CoRh6Zn (space group C2/m)
functional: DFT (r2SCAN)
formation energy: -0.09 eV/atom

Sc3Ga (space group Immm)
functional: DFT (r2SCAN)
formation energy: -0.36 eV/atom

MgGaSi (space group Pnma)
functional: DFT (r2SCAN)
formation energy: 0.01 eV/atom

MgZn2Br6 (space group C2/c)
functional: r2SCAN+rVV10
formation energy: -1.21 eV/atom

CoCu5 (space group C2/m)
functional: DFT (r2SCAN)
formation energy: 0.09 eV/atom

CoPdSb (space group P4/nmm)
functional: DFT (r2SCAN)
formation energy: -0.10 eV/atom

Sr2Rh5B4 (space group Fmmm)
functional: DFT (r2SCAN)
formation energy: -0.64 eV/atom

EuPaI6 (space group C2/c)
functional: r2SCAN+rVV10
formation energy: -1.41 eV/atom

NpMn2 (space group Fd-3m)
functional: DFT (r2SCAN)
formation energy: -0.02 eV/atom

C24H24O2S6 (space group P-1)
functional: r2SCAN+rVV10
formation energy: -0.07 eV/atom

Sr3AgF7 (space group Cmcm)
functional: DFT (r2SCAN)
formation energy: -3.57 eV/atom

Pd2AgAu (space group I4/mmm)
functional: DFT (r2SCAN)
formation energy: -0.09 eV/atom